{"formula": "ordered NaInAs₀.₅P₀.₅", "sg": "P-1", "xc": "r2SCANh", "remark": "doubtful: it includes the strain energy of another functional's geometry", "mixing energy relative to NaInP and NaInAs in the C2/m structure [meV/atom]": 0.886}